Computed values

PBEsol+D3(BJ) run on Ag₆Au₂Al (Immm) (remark: doubtful: it includes the strain energy of another functional's geometry) finished: energy of mixing from Ag8Al and Au8Al in the I4/mmm structure = -51.84 meV/atom